crystal & symmetry & case & theory & γ_surf [J m⁻²] \\
\hline
ordered Si0.5Sn0.25Ge0.25 & P4/mmm & (110)-oriented surface, 10.9 Å slab & DFT-PBE & 0.28 \\